| crystal | space group | theory | result |
|---|---|---|---|
| C6H4LiNO3 | C2/c | r2SCAN+rVV10 shifted to the HSE06 gap | long-wavelength refractive index 1.79; electronic part of the relative permittivity (ε_el) 3.22; n at 589 nm 1.87; optical anisotropy Δn in the long-wavelength limit 0.511; 589 nm birefringence 0.616; Abbe's number 14 |
| La3CBi | Pm-3m | r2SCAN+rVV10 | elastic tensor component C11 137 GPa; elastic tensor component C12 31.6 GPa; elastic tensor component C44 35.1 GPa |
| PtBr2Cl6 | No. 15 | r2SCAN+rVV10 | mean atomic volume 26.4 Å^3/atom |
| CaBi5 | No. 65 | r2SCAN+rVV10 | electronic density of states N(E_F) with SO coupling 0.44 per eV per atom |
| Zn3NF3 | No. 221 | DFT (r2SCAN) | mean Bader charge on zinc atoms 1.34 e; mean Bader charge on nitrogen atoms -1.63 e; mean Bader charge on fluorine atoms -0.80 e |
| Ce2USe4 | No. 122 | r2SCAN+rVV10 | bare plasma frequency ω_pl 0.91 eV; rms band velocity at the Fermi level 1.04 ×10⁵ m/s; interconnect figure of merit ρλ 69.6 ×10⁻¹⁶ Ω m²; lowest plasma frequency ω_p 0.79 eV; max. plasma freq. 0.96 eV; ρλ along the most favorable axis 62.6 ×10⁻¹⁶ Ω m² |
| Ba2GdRuO6 | Fm-3m | r2SCAN shifted to the HSE06 gap | α_direct at λ = 589 nm 0.00 per μm; ideal solar cell efficiency for a 0.5 μm thick absorber with direct absorption only 4.9 % |
| Y3As2Te | P-3m1 | r2SCAN+rVV10 | bare plasma frequency ω_pl 3.46 eV; rms band velocity at the Fermi level 7.21 ×10⁵ m/s; interconnect figure of merit ρλ 30.0 ×10⁻¹⁶ Ω m²; lowest plasma frequency ω_p 2.15 eV; max. plasma freq. 3.95 eV; ρλ along the most favorable axis 23.1 ×10⁻¹⁶ Ω m² |